Compound  Space group  System  Method  Remark  Result  experiment
Zn$_4$GeSi$_3$N$_8$  #81  -  vdW-DF-C09  -  harmonic average of the effective mass of holes over crystal directions 1.273 m₀  -
SeS$_2$ (selenium disulphide)  #5  at 4 GPa  revPBE+D3(BJ)  doubtful  harmonic average of the effective mass of holes over crystal directions 0.322 m₀  -
Ge$_5$Si$_3$  #160  +1.5% uniaxial strain along [0001]  LDA  -  harmonic average of the effective mass of holes over crystal directions 0.102 m₀; E(ε) − E(0) 2.373 meV atom⁻¹; uniaxial normal stress (compression negative) 2.323 GPa  -
ScTaO$_4$ (scandium orthotantalate)  #7  at 12 GPa  vdW-DF-C09  doubtful  harmonic average of the effective mass of holes over crystal directions 1.348 m₀  -
ZnHgBr$_4$  -  two-dimensional crystal, +3.6% biaxial strain in its plane  PBE  doubtful  harmonic average of the effective mass of holes over crystal directions 1.114 m₀  -
Pb$_3$SeO$_6$  #63  at 1.5 GPa  rVV10  doubtful  harmonic average of the effective mass of holes over crystal directions 1.898 m₀  -
α-germanium(II) telluride  -  -0.75% biaxial strain in the (0001) plane  PBEsol  -  harmonic average of the effective mass of holes over crystal directions 0.125 m₀; E(ε) − E(0) 1.012 meV atom⁻¹; average in-plane stress (tensile positive) -0.773 GPa  GeTe (R3m): hole mass = 0.3 m_e (2e+20 carriers per cm³, density-of-states)
CsKAgBiBr$_6$  #216  +1.5% biaxial strain in the (110) plane  PBEsol  -  harmonic average of the effective mass of holes over crystal directions 0.340 m₀; E(ε) − E(0) 1.595 meV atom⁻¹; average in-plane stress (tensile positive) 0.506 GPa  -
Pb3ZrHfSnO9  No. 6  -0.5% uniaxial strain along [100]  revPBE  -  harmonic average of the effective mass of holes over crystal directions 0.798 m₀  -
Sc$_2$AlGaN$_4$  #156  -  PBEsol  -  harmonic average of the effective mass of holes over crystal directions 4.180 m₀  -
Zr3TiO8  Pmm2  -  PBEsol  -  harmonic average of the effective mass of holes over crystal directions 1.608 m₀  -
HfSi$_3$O$_8$  #3  +1.5% biaxial strain in the (001) plane, other dimensions held  PBE  doubtful  harmonic average of the effective mass of holes over crystal directions 2.023 m₀; E(ε) − E(0) 6.832 meV atom⁻¹  -